Calculated properties

NbFeGe2 (P4/nmm) / PET-OMat-S (machine-learned potential) / bulk modulus B_0 131 GPa
CoIr4Ru4 (I4/mmm) / PET-OMat-S (machine-learned potential) / bulk modulus B_0 297 GPa